{"formula": "K₃DyNb₂O₈", "sg": "P-3m1, #164", "xc": "r²SCAN", "lowest optical phonon frequency [cm⁻¹]": -28}